| compound | case | method | remark | result |
|---|---|---|---|---|
| gallium zinc oxide (amorphous, 2 Ga per 1 Zn) | O atom (bonded to 2 Ga and 1 Zn; to 3 Ga without the defect; 2.49 Å from the defect) at interstitial H (charge -1; as a hydroxyl; nearest metals Zn at 2.3 Å, Ga at 2.4 Å, Zn at 2.9 Å, Ga at 2.9 Å and Ga at 3.1 Å) | HSE06 on r2SCAN geometries | such values missed their lab check; a learned potential made the glass; metals trap two of the electrons; includes a lasting rearrangement of the glass; the sign means little, as η is near 1 | quadrupole coupling C_Q of ¹⁷O -4.44 MHz |
| the reaction Si3H8* → SiH3SiH2SiH2* + H* on Ni-terminated δ-Ni2Si(100) (axes b < a < c) precovered with 2.9 PF3 per nm² | 1.05 nm² cell | r2SCAN+rVV10//rev-vdW-DF2 | the same calculation in rev-vdW-DF2 missed its lab check on clean surfaces' barriers; the layer rearranges into a higher form than its reference, and a lower one may exist; an adsorbate has partly split; it may split as it lands | activation barrier from the adsorbed reactant 0.04 eV |
| lanthanum and vanadium co-doped tetragonal-phase ZrO₂ (P42/nmc), at 9.38% and 9.38% of cation sites, respectively | stress-free, one quasi-random Zr26La3V3O64 cell | DFT (PBEsol) | the same calculation in r2SCAN+rVV10 missed its lab check; the polar phase is strongly distorted; the tetragonal cell is distorted, and is tetragonal only on average | energy relative to the polar Pca21 phase -42.5 meV per formula unit |
| c-BN | boron antisite on the nitrogen site, net spin 1 μB at charge +1 and 2 μB at charge 0 | HSE06 hybrid DFT | the spin is unsure | mass-weighted displacement ΔQ between the charge states (+1/0) 0.99 amu^½ Å; largest displacement of an atom between the charge states (+1/0) 0.22 Å |
| cleavage of the Ti–O bond by aqueous OH⁻ in the Ti(OH)₃-OTi(OH)₃ cluster model of TiO₂ | 2 further explicit waters, etchant at 1 mol/L, hydrolysis | PBE0-D3(BJ)/SMD//B3LYP-D4 | this method missed its lab check; the change with temperature is unreliable; the metal has fewer neighbors than in many solids, so may react far more easily than its film; the metal may hold too few waters; ωB97M-V's barriers on metals are below measured ones; forms with a further bridge, which can be much lower, were left out | log10 of the Eyring rate per bond in s⁻¹ (80 °C, 1 mol/L of etchant) 6.4 |
| interstitial H near the interface of Hf0.5Zr0.5O2/SiO2 on Si(001) | 0.7 Å into the amorphous SiO2 from interface 2, the first interface of SiO2 with Hf0.5Zr0.5O2, bonded to 1 O at charge +1, bonded to 1 Hf at charge -1 | HSE06 hybrid DFT | one site in one model; its depth differs with its charge; this method missed its lab check; includes rebonding | mass-weighted displacement ΔQ between the charge states (+1/-1) 10.7 amu^½ Å |
| AlN(101̄0) surface with every topmost Al capped by one OH and every topmost N by one H | F atom (bonded to W; one of 5 alike) of intact adsorbed WF6, coverage 1.08 per nm² | HSE06 ΔSCF on r2SCAN+rVV10 geometries | its lab check passed, but had no case like this; the surface is metastable, as it has a lower form; partly dissociated, with a bond stretched by over 18%; at best metastable, as a reacted form is lower; a bond of the surface opens | core-level F 1s binding energy (from the vacuum level of the adsorbate-free surface, calibrated to one measured line) 690.43 eV |
| Sc at the coincidence interface between Cu(111) and bcc Ta(110) | one solute atom per 0.78 nm², matched at 14:10 surface cells, rotated by 10.2°, Ta strained by 3.1% and -2.7% | DFT (PBEsol) | the same calculation in r2SCAN missed its lab check; an idealized interface, with no sites tried inside the Ta; the conductor would break within itself first | Rice-Wang change in the work of separation per solute atom (negative if embrittling) (solute on the Cu fracture surface) -0.21 eV |